First-principles data

- In1 Se4 Sn3(110) surface (P4/mmm, no. 123), 8.9 Å thick layer: HSE03 density of states within about 0.2 eV of the Fermi level 0.169 states/eV per atom
- Mg1 Ru2 Ta1 (Fm3̄m, no. 225): r2SCAN density of states within about 0.2 eV of the Fermi level 0.716 states/eV per atom, mean Fermi velocity 4.247 10⁵ m/s
- Rh2 Sn2 Sr1(100) surface (P4/nmm, no. 129), 9.0 Å thick layer: optB88-vdW density of states within about 0.2 eV of the Fermi level 0.647 states/eV per atom
- Co1 Fe1 Mn1 Ti1(110) surface (F4̄3m, no. 216), 8.1 Å thick layer: PBEsol (remark: doubtful) density of states within about 0.2 eV of the Fermi level 1.043 states/eV per atom, spin polarisation near the Fermi level 29.21 %, largest spin moment on one atom 3.033 μB
- Rh3 Ru1(111) surface (Pm3̄m, no. 221), 8.7 Å thick layer: optB88-vdW (remark: doubtful) density of states within about 0.2 eV of the Fermi level 1.338 states/eV per atom
- Ag2 Au1 Pt1(010) surface (C2/m, no. 12), 8.5 Å thick layer: LDA (remark: doubtful) density of states within about 0.2 eV of the Fermi level 0.426 states/eV per atom
- Mo1 W5(100) surface (C2/m, no. 12), 4.7 Å thick layer: optB88-vdW density of states within about 0.2 eV of the Fermi level 1.621 states/eV per atom
- Pt4NiCu5, (100) film, about 13 Å thick (on the ordered crystal's own axes), with Ag for the outermost Cu: MS-B86bl density of states within about 0.2 eV of the Fermi level 0.560 states/eV per atom, spin polarisation near the Fermi level -15.82 %, largest spin moment on one atom 1.016 μB
- Al1 Pd2 Sc4(0001) surface (R3̄m, no. 166), 7.3 Å thick layer: LDA density of states within about 0.2 eV of the Fermi level 0.859 states/eV per atom
- In1 Pd8 (I4/mmm, no. 139): PBEsol density of states within about 0.2 eV of the Fermi level 1.153 states/eV per atom, shear modulus (Hill average) 56.41 GPa, Young's modulus (Hill average) 154.1 GPa, elastic constant C11 289.2 GPa, elastic constant C12 114.3 GPa, elastic constant C13 170.2 GPa
- In4 Sc1 Y3, (110) film, t ≈ 10 Å, outermost In atoms replaced with Al: HSE06 density of states within about 0.2 eV of the Fermi level 0.457 states/eV per atom
- Ca1 La2 Mg1(110) surface (P4/mmm, no. 123), 5.7 Å thick layer: WC (remark: doubtful) density of states within about 0.2 eV of the Fermi level 1.269 states/eV per atom
- Nb1 Ta6(100) surface (C2/m, no. 12), 5.1 Å thick layer: r2SCAN density of states within about 0.2 eV of the Fermi level 1.109 states/eV per atom
- Pd1 Se6 W1 Zr1 (Cm, no. 8): r2SCAN+D3(BJ) density of states within about 0.2 eV of the Fermi level 0.205 states/eV per atom
- Po1 Y1 (Fm3̄m, no. 225): LDA density of states within about 0.2 eV of the Fermi level 0.668 states/eV per atom, mean Fermi velocity 6.968 10⁵ m/s
- Ca3 Ga3 Ge2 Rh1(101̄0) surface (P6̄2m, no. 189), 5.9 Å thick layer: optB88-vdW density of states within about 0.2 eV of the Fermi level 1.023 states/eV per atom
- Ca1 Ge2 Ir1 Mn1 (I4̄m2, no. 119): r2SCAN+rVV10 density of states within about 0.2 eV of the Fermi level 0.336 states/eV per atom, spin polarisation near the Fermi level 9.79 %, largest spin moment on one atom 3.299 μB
- Cu1 Fe1 Sb1, (100) film, thickness ≈ 8 Å: rVV10 density of states within about 0.2 eV of the Fermi level 0.696 states/eV per atom, spin polarisation near the Fermi level -23.89 %, largest spin moment on one atom 2.365 μB
- Mg2 Rh1, (110) film, thickness ≈ 11 Å: r2SCAN density of states within about 0.2 eV of the Fermi level 0.441 states/eV per atom
- Ir3 La8(0001) surface (R3̄, no. 148), 12.2 Å thick layer: mTASK density of states within about 0.2 eV of the Fermi level 0.961 states/eV per atom
- Cu1 Ga1 Ir1 Zn1(100) surface (I4̄m2, no. 119), 7.6 Å thick layer: r2SCAN+SOC density of states within about 0.2 eV of the Fermi level 0.372 states/eV per atom
- Mg1 Pd1 Zn1 Zr1(110) surface (F4̄3m, no. 216), 4.6 Å thick layer: PBEsol density of states within about 0.2 eV of the Fermi level 0.748 states/eV per atom
- Ag1 Au1(100) surface (Pmma, no. 51), 11.9 Å thick layer: HSE06 density of states within about 0.2 eV of the Fermi level 0.222 states/eV per atom
- Ag8 Ge1, (100) film, t ≈ 9 Å, outermost Ag atoms replaced with Li: r2SCAN (remark: doubtful) density of states within about 0.2 eV of the Fermi level 0.421 states/eV per atom
- PuSb (Fm-3m), (001) surface, 6.2 Å film: HSE06 density of states within about 0.2 eV of the Fermi level 0.089 states/eV per atom, spin polarisation near the Fermi level 79.75 %, largest spin moment on one atom 4.889 μB
- Mg3 Ni4 Ti1(110) surface (P4/mmm, no. 123), 6.3 Å thick layer: PBEsol density of states within about 0.2 eV of the Fermi level 0.690 states/eV per atom
- Ti2Au2C (R-3m), (10-11) surface, 7.9 Å film: AM05 (remark: doubtful) density of states within about 0.2 eV of the Fermi level 0.682 states/eV per atom
- C1 N2 Nb1 Ta2(112̄0) surface (P3m1, no. 156), 7.4 Å thick layer: r2SCAN density of states within about 0.2 eV of the Fermi level 0.505 states/eV per atom
- Co1 Ni1 Si2 V2(112̄0) surface (R3̄m, no. 166), 7.6 Å thick layer: r2SCAN density of states within about 0.2 eV of the Fermi level 0.438 states/eV per atom, spin polarisation near the Fermi level 9.04 %, largest spin moment on one atom 2.195 μB
- Ti2In (P63/mmc), (11-20) surface, 9.4 Å film: LDA density of states within about 0.2 eV of the Fermi level 1.587 states/eV per atom
- Co1 Ni1 Ru1 (C2/m, no. 12): HSE06 density of states within about 0.2 eV of the Fermi level 0.330 states/eV per atom, spin polarisation near the Fermi level -16.92 %, largest spin moment on one atom 2.129 μB
- As1 Ba2 Ge1 Pd6(112̄0) surface (R3̄m, no. 166), 13.3 Å thick layer: r2SCAN density of states within about 0.2 eV of the Fermi level 0.283 states/eV per atom